Task: estimate the r2SCAN meta-GGA result for Al$_{2}$Cu$_{2}$Ni$_{3}$ (space group C2/m).
Answer: width of hyperbolic range 0.00 eV and mean interband ε2 from 800 to 2500 nm 37

Task: estimate the r2SCAN meta-GGA result for Ca3Cu3Ga8 (space group Immm).
Answer: width of hyperbolic range 0.00 eV and mean interband ε2 from 800 to 2500 nm 35

Q: What does r2SCAN meta-GGA give for ZnCu$_{2}$La$_{3}$ (space group P4/mmm)?
A: The width of hyperbolic range is 0.00 eV and the mean interband ε2 from 800 to 2500 nm is 27.

Q: What does r2SCAN meta-GGA give for W$_{2}$YLaC$_{3}$ (space group Cm)?
A: The width of hyperbolic range is 0.00 eV and the mean interband ε2 from 800 to 2500 nm is 33.

Q: What does r2SCAN meta-GGA give for Cu$_{4}$PtCa$_{2}$Ge$_{3}$ (space group P$\bar{4}$m2)?
A: The width of hyperbolic range is 0.00 eV and the mean interband ε2 from 800 to 2500 nm is 40.

Task: estimate the r2SCAN meta-GGA result for AuSrGe (space group Pmmm).
Answer: width of hyperbolic range 0.34 eV and mean interband ε2 from 800 to 2500 nm 16

Q: What does r2SCAN meta-GGA give for ZnNb$_{4}$Ti (space group P4/mmm)?
A: The width of hyperbolic range is 0.00 eV and the mean interband ε2 from 800 to 2500 nm is 55.

Task: estimate the r2SCAN meta-GGA result for Li7Ge2 (space group Cmmm).
Answer: width of hyperbolic range 0.44 eV and mean interband ε2 from 800 to 2500 nm 11

Q: What does r2SCAN meta-GGA give for Mg4Au2Zn (space group R-3m)?
A: The width of hyperbolic range is 0.00 eV and the mean interband ε2 from 800 to 2500 nm is 46.

Task: estimate the r2SCAN meta-GGA result for CuMgCa$_{2}$Ba (space group P4/mmm).
Answer: width of hyperbolic range 0.00 eV and mean interband ε2 from 800 to 2500 nm 29

Q: What does r2SCAN meta-GGA give for Ga$_{3}$CuPd$_{4}$Ba$_{2}$ (space group P$\bar{4}$m2)?
A: The width of hyperbolic range is 0.00 eV and the mean interband ε2 from 800 to 2500 nm is 34.

Q: What does r2SCAN meta-GGA give for Zn$_{6}$Ag$_{6}$Sr (space group Immm)?
A: The width of hyperbolic range is 0.00 eV and the mean interband ε2 from 800 to 2500 nm is 51.